First-principles data

We ran PBEsol+DMFT on Zr6TiV3Ag2 [#107] and found that its theoretical band-gap energy is 0.00 eV.
We ran DFT-HSE06 on Ba5Hg [#12] and found that its theoretical band-gap energy is 0.00 eV.
When XeF2 [I4/mmm] (at 4 GPa) is calculated with HSE06+D3, the theoretical band-gap energy is 4.10 eV.
When MgCdHg2Se4 [P3m1] (P3m1 order with 30% unlike pairs) is calculated with DFT-r2SCAN, the theoretical band-gap energy is 0.25 eV.
When W2Mo5 [#139] is calculated with HSE12s, the theoretical band-gap energy is 0.00 eV.
When Sn2Ge2SeTe3 [#6] (under uniaxial strain of +1.6% in the [010] direction, other dimensions fixed) is calculated with DFT-HSE06, the theoretical band-gap energy is 0.85 eV.
When Na2MnF6 [#162] (AFM, alternating (11-20) planes) is calculated with TM, the theoretical band-gap energy is 2.84 eV.
When kesterite-type CZTS is calculated with revM06, the theoretical band-gap energy is 3.19 eV.
We ran DFT-HSE06 on NaNCO [#160] (biaxially strained by +2.4% in the (0001) plane) and found that its theoretical band-gap energy is 5.82 eV.
When YPd4Cu2Al [R-3m] is calculated with DFT-HSE06, the theoretical band-gap energy is 0.00 eV.
We ran DFT-HSE06 on ReWCr10 [#2] (biaxially strained by +1% in the (001) plane) and found that its theoretical band-gap energy is 0.00 eV.
When Pb3ZnSSe3 [#38] (at a pressure of 0.5 GPa) is calculated with DFT-HSE06, the theoretical band-gap energy is 0.91 eV.